First-principles data

Sn3SiSe6O2 (C222) was studied in GGA-PBEsol, where its formation energy per atom equals -0.47 eV per atom.
Within r²SCAN+D3(BJ), the (001) surface plane of scheelite yttrium niobate (8.2 Å thick) is found to have an ionisation energy of 7.57 eV.
Within WC, the (010) surface plane of BaMo2F8 (Immm) (12.5 Å thick) (remark: not the ground state; doubtful: it includes the strain energy of another functional's geometry) is found to have a surface energy of 0.10 J/m^2.
The (100) surface plane of ScBiS3 (P21/m) (18.3 Å thick) was studied in HSE, where its ionisation energy equals 7.21 eV.
Within r²SCAN, Au5Zn4Al (P4/mmm) is found to have a DOS near EF (about ±0.2 eV) of 0.232 states/eV per atom.
Within GGA-PBEsol, Pb(In) in Mn2InTaO6 (R3) (on 1 of 4 sublattice sites) is found to have a M_tot per cell of 1 μB and a max. atomic spin moment ms of 4.140 μB.
Within HISS, the (110) surface plane of HfRuSb (F-43m) (8.8 Å thick) is found to have a workfunction of 4.05 eV.
Within optB86b-vdW, Ca3AuIn3Si2 (P-62m) (remark: doubtful: it includes the strain energy of another functional's geometry) is found to have a formation energy per atom of -0.54 eV per atom.
Within HSE, a neutral Hf-on-Cu antisite in HfCu4Zn (F-43m) (24-atom cell, from the pure elements) (remark: doubtful: it includes the strain energy of another functional's geometry) is found to have an E_form of 2.97 eV.
The (110) surface plane of NbRh2Al3 (P4/mmm) (8.3 Å thick) was studied in r²SCAN+SOC, where its computed E_gap equals 0.00 eV.
The (11-20) surface plane of BeZn2SeTe2 (P3m1) (10.2 Å thick) was studied in BEEF-vdW, where its computed smallest valence-to-conduction band gap at the same k-point equals 1.815 eV.
Within SevenNet-0 (machine-learned potential), As(Fe) in L12 FePd3 (Pm-3m) (on 1 of 8 sublattice sites) is found to have a substitution energy of -0.76 eV.
The (100) surface plane of Mn2Fe3Ni2 (C2/m) (4.9 Å thick) was studied in PBEsol+DMFT (remark: not the ground state), where its max. long-lived d moment (PM state) equals 2.376 μB and its maximum instantaneous local moment of a d shell equals 2.760 μB.
Within MN15-L, YBiMo2N6 (C2/c) is found to have a harmonic mean of the directional hole effective masses of 0.911 m0.
Within Stillinger-Weber (force field), Zn2CdHg2Se2Te3 (Cm) is found to have an isotropic aggregate VS of 1.768 km/s and an elastic-constant Debye temperature TD of 191.4 K.
TaV5C6 (C2/m) was studied in HSE, where its DOS near EF (about ±0.4 eV) equals 0.409 states/eV per atom.
Within PBEsol+D3(BJ), the (010) surface plane of Cd4HgS4Se (Imm2) (8.3 Å thick) is found to have an E_vac − E_CBM of 4.19 eV.
Sb(Pt) in a sheet of MnPt3O8 (on 1 of 9 sublattice sites) was studied in r²SCAN, where its ionisation energy equals 6.17 eV.
NbMoIr3Co3 (Amm2) was studied in PET-OMat-S (machine-learned potential), where its energy of mixing ΔE_mix (reference states: Mo2Ir3Co3 and Nb2Ir3Co3, both in space group P-6m2) equals 0.839 meV/atom.
Within r²SCAN, neutral C(i) in Sr2MgIn7 (P-4m2) (30-site supercell) is found to have a largest displacement magnitude among host-lattice atoms of 0.397 Å.
Within optPBE-vdW, the (101) surface plane of GdPdSb2 (P4/nmm) (8.0 Å thick) is found to have a DOS near EF (about ±0.2 eV) of 0.795 states/eV per atom, a spin polarisation near the Fermi level of -28.13 % and a max. atomic spin moment ms of 6.716 μB.
As measured, undoped FeVO4 (phase I, P-1) has a band gap of 2.1 eV. Within HSE, F substituting for O in FeVO4 (I-4m2) (1 in 16) is found to have a computed largest Eg near the Fermi energy of 2.080 eV, a computed gap between the highest occupied and lowest unoccupied levels of 0.484 eV, a M_tot per cell of 1 μB and a max. atomic spin moment ms of 4.107 μB.
Bi substituting for V in Hf2TiV2S10 (P-3m1) (1 in 6) was studied in GAM, where its M_tot per cell equals 4 μB.
Within optB88-vdW, Zr2V3Ir (R-3m) is found to have a DOS near EF (about ±0.4 eV) of 0.938 states/eV per atom.